Simulation summary

We ran transition-state theory on rev-vdW-DF2//r2SCAN+rVV10 (no better than guessing on published processes) on the initial uptake of MoCl5 after the inhibitor diethyl disulfide (100 Pa; a full layer wherever it stays) on pristine Mo(110) compared to a-SiO₂ with a surface OH density of 4.1 per nm² (precursor at 10 Pa) (remark: this method missed its lab check on sticking probabilities; first steps on ideal surfaces, not a film's selectivity; one patch of a glass that a learned potential made; the slab has a lower form; this approach missed its lab check on selectivity; uptake on Mo(110) is rough; uptake on SiO2 may be too low) and found that its log10 of the uptake rate on Mo(110) over that on SiO2 (250 °C) is 2.0, its log10 of the uptake rate on Mo(110) over that on SiO2 (400 °C) is 2.5 and its log10 of the uptake rate on Mo(110) over that on SiO2 (550 °C) is 2.8.